KTlBiH (P3m1), keeping the KInBiH lattice
functional: PET-OMat-S (machine-learned potential)
shear modulus (Hill average): 8.65 GPa
Young's modulus (Hill average): 22.42 GPa
elastic constant C11: 41.13 GPa
elastic constant C12: 19.77 GPa
elastic constant C13: 11.85 GPa
elastic constant C33: 17.14 GPa